Computed values

1. Na2HgSiSe4 [I-42m]: r2SCAN+SOC electron band mass 0.28 mₑ